{"compound": "zinc blende GaAs", "space_group": "F-43m", "system": "Ga_As–Vac_As pair, charge +2, spin 1/2, about Cs symmetry, nucleus: As with 4 Ga at 2.43 to 2.46 Å, 4.02 Å from the atom with the most spin, mean of 2 alike", "method": "HSE06", "remark": "probably depends on the cell's size; rough, as it's sensitive to the k-mesh", "quadrupole coupling eQVzz/h of ⁷⁵As [MHz]": -9.68, "field-gradient asymmetry η": 0.32}